First-principles data

Calculations on the C_Ni defect 1.6 Å beneath the Ni/Si-terminated (010) surface of NiSi (axes b < a < c, C relaxes off the site) with RPBE on rescaled rev-vdW-DF2 geometries (remark: the same calculation in rev-vdW-DF2 missed its lab check on pure metals) yield an E_f(C_Ni) referenced to CH₄(g) − 2 H₂(g) and to FM bulk Ni of 3.58 eV and a ΔE_seg (this site minus the equivalent site at 5.0 Å depth) of -1.21 eV.
Calculations on Zn substituting for one Cu atom at a depth of 3.5 Å in Al-terminated θ-CuAl₂(001) with RPBE on rescaled rev-vdW-DF2 geometries (remark: the same calculation in rev-vdW-DF2 missed its lab check on pure metals) yield a substitutional energy of Zn at the Cu site (μ_Zn and μ_Cu from the pure solids) of 0.65 eV.
With PBEsol on r2SCAN geometries, we obtain for Al substituting for W in amorphous W₆₄B₂₀N₁₆ (mean over sites) (remark: not checked against measurements; a learned potential made the glass) a substitutional formation energy referenced to bulk Al and bulk W of 0.15 eV.
Calculations on a single Sb-for-W substitution 5.1 Å under the terminating Si plane of tetragonal WSi₂(112) with rev-vdW-DF2 (remark: this method missed its lab check on pure metals) yield a Sb-on-W defect formation energy E_f (chemical potentials: gas-phase SbH₃ − 3/2 H₂ for Sb, elemental solid for W) of 3.58 eV.
Calculations on O in place of one Rh atom 3.7 Å below the Rh(100) surface (O relaxes off the site) with RPBE on rescaled rev-vdW-DF2 geometries (remark: the same calculation in rev-vdW-DF2 missed its lab check on pure metals) yield an O-for-Rh substitutional energy with μ(O) = E(H₂O, gas) − E(H₂, gas) and μ(Rh) = E(solid Rh) per atom of 3.96 eV.
Calculations on W_Cu in the outermost atomic layer of Cu(100) with r2SCAN+rVV10 on rescaled rev-vdW-DF2 geometries (remark: the same calculation in rev-vdW-DF2 missed its lab check on pure metals) yield a substitutional energy of W at the Cu site (μ_W and μ_Cu from the pure solids) of 3.36 eV and a ΔE_seg (this site minus the equivalent site at 5.4 Å depth) of 1.15 eV.
With BEEF-vdW on rescaled rev-vdW-DF2 geometries, we obtain for Sn in place of one Al atom 4.3 Å below the Al/Rh-terminated RhAl(110) surface (remark: the same calculation in rev-vdW-DF2 missed its lab check on pure metals) a formation energy of substitutional Sn on the Al site (relative to bulk solid α-Sn and Al) of 2.14 eV.
With RPBE on r2SCAN geometries, we obtain for Ir substituting for Nb in amorphous Ni₆₀Nb₄₀ (mean over sites) (remark: not checked against measurements; a learned potential made the glass; only 2 sites gave a value) a substitutional formation energy referenced to bulk Ir and bulk Nb of -0.43 eV.
Calculations on a single Cu-for-Ta substitution 0.6 Å deep in the N-terminated ε-TaN(101̄1) slab with r2SCAN+rVV10 on rescaled rev-vdW-DF2 geometries (remark: the same calculation in rev-vdW-DF2 missed its lab check on pure metals) yield a substitutional energy of Cu at the Ta site (μ_Cu and μ_Ta from the pure solids) of 1.82 eV and a ΔE_seg (this site minus the equivalent site at 3.7 Å depth) of -2.81 eV.
With BEEF-vdW on rescaled rev-vdW-DF2 geometries, we obtain for substitutional Sn at a top-layer Al site of the Al/Ir-terminated IrAl(110) surface (remark: the same calculation in rev-vdW-DF2 missed its lab check on pure metals) a formation energy of substitutional Sn on the Al site (relative to bulk solid α-Sn and Al) of 0.20 eV and a ΔE_seg (this site minus the equivalent site at 4.4 Å depth) of -2.69 eV.
Calculations on the Cl_Co defect 4.3 Å beneath the Co/Si-terminated (100) surface of CoSi with RPBE on rescaled rev-vdW-DF2 geometries (remark: the same calculation in rev-vdW-DF2 missed its lab check on pure metals; the clean slab may be magnetic; metastable, as a structure with a displaced host atom lies lower) yield a substitution energy with Cl referenced to HCl(g) − ½ H₂(g) and Co to ferromagnetic bulk Co of 6.95 eV.
Calculations on Si substituting for Ta in amorphous Ta₇₅Si₂₅ (mean over sites) with r2SCAN meta-GGA (remark: not checked against measurements; a learned potential made the glass) yield a substitutional formation energy referenced to bulk Si and bulk Ta of -0.01 eV.
With r2SCAN+rVV10 on rescaled rev-vdW-DF2 geometries, we obtain for a single W-for-Si substitution in the terminating Si plane of NbSi₂(101̄2) (W relaxes off the site) (remark: the same calculation in rev-vdW-DF2 missed its lab check on pure metals) a substitutional energy of W at the Si site (μ_W and μ_Si from the pure solids) of 3.31 eV and a ΔE_seg (this site minus the equivalent site at 4.1 Å depth) of 0.78 eV.
With r2SCAN+rVV10 on rescaled rev-vdW-DF2 geometries, we obtain for a single Sc-for-Mo substitution 5.0 Å under the terminating Si plane of tetragonal MoSi₂(112) (remark: the same calculation in rev-vdW-DF2 missed its lab check on pure metals) a substitutional energy of Sc at the Mo site (μ_Sc and μ_Mo from the pure solids) of 1.73 eV.
With RPBE on r2SCAN geometries, we obtain for Al substituting for Cu in amorphous Cu₅₀Ta₅₀ (mean over sites) (remark: not checked against measurements; a learned potential made the glass; only 2 sites gave a value) a substitutional formation energy referenced to bulk Al and bulk Cu of -0.59 eV.
Calculations on a single Ni-for-Si substitution in the terminating Si plane of IrSi(011) (axes b < a < c) with rev-vdW-DF2 (remark: this method missed its lab check on pure metals) yield a ΔE_subst with ferromagnetic Ni(s) as source and Si(s) as sink of 2.14 eV and a ΔE_seg (this site minus the equivalent site at 4.5 Å depth) of -0.53 eV.
Calculations on Mo(110) with one Mo atom 2.1 Å below the surface replaced by Ta with BEEF-vdW on rescaled rev-vdW-DF2 geometries (remark: the same calculation in rev-vdW-DF2 missed its lab check on pure metals) yield a substitutional energy of Ta at the Mo site (μ_Ta and μ_Mo from the pure solids) of -0.51 eV and a ΔE_seg (this site minus the equivalent site at 4.4 Å depth) of 0.03 eV.
Calculations on Sb in place of one Ta atom 4.6 Å below the Ta(110) surface with BEEF-vdW on rescaled rev-vdW-DF2 geometries (remark: the same calculation in rev-vdW-DF2 missed its lab check on pure metals) yield a Sb-on-Ta defect formation energy E_f (chemical potentials: gas-phase SbH₃ − 3/2 H₂ for Sb, elemental solid for Ta) of -1.47 eV.
With r2SCAN meta-GGA, we obtain for Rh substituting for Ta in amorphous Ni₅₀Ta₅₀ (mean over sites) (remark: not checked against measurements; a learned potential made the glass; only 2 sites gave a value) a substitutional formation energy referenced to bulk Rh and bulk Ta of -0.91 eV.
With rev-vdW-DF2, we obtain for the P_Si defect 3.1 Å beneath the Ni-terminated (100) surface of δ-Ni₂Si (axes b < a < c) (remark: this method missed its lab check on pure metals; the clean slab may be magnetic) a P-on-Si defect formation energy E_f (chemical potentials: gas-phase PH₃ − 3/2 H₂ for P, elemental solid for Si) of -0.10 eV.
Calculations on Cl substituting for one Ta atom at a depth of 4.0 Å in Al-terminated Al₃Ta(110) (Cl relaxes off the site) with RPBE on rescaled rev-vdW-DF2 geometries (remark: the same calculation in rev-vdW-DF2 missed its lab check on pure metals) yield a substitution energy of Cl for Ta (Cl referenced to gas-phase HCl minus ½ H₂, Ta to solid Ta) of 3.16 eV.
With rev-vdW-DF2, we obtain for O in place of one Co atom in the top plane of the ferromagnetic Co(0001) surface (O relaxes off the site) (remark: this method missed its lab check on pure metals; metastable, as the impurity lies lower away from the site) an O-for-Co replacement energy (reservoirs: gaseous H₂O minus H₂, ferromagnetic bulk Co) of 1.13 eV and a ΔE_seg (this site minus the equivalent site at 4.0 Å depth) of -1.91 eV.
Calculations on Si-terminated MnP-type RhSi(011) with B substituted for one Rh atom 0.5 Å below the surface (axes b < a < c, B relaxes off the site) with RPBE on rescaled rev-vdW-DF2 geometries (remark: the same calculation in rev-vdW-DF2 missed its lab check on pure metals) yield a B-on-Rh defect formation energy E_f (chemical potentials: gas-phase BH₃ − 3/2 H₂ for B, elemental solid for Rh) of 2.13 eV and a ΔE_seg (this site minus the equivalent site at 3.3 Å depth) of -0.49 eV.
With rev-vdW-DF2, we obtain for the Zn_Si defect at a site 2.1 Å beneath the Ru/Si-terminated (110) surface of CsCl-structured RuSi (remark: this method missed its lab check on pure metals) a substitutional energy of Zn at the Si site (μ_Zn and μ_Si from the pure solids) of 1.05 eV and a ΔE_seg (this site minus the equivalent site at 4.2 Å depth) of 0.29 eV.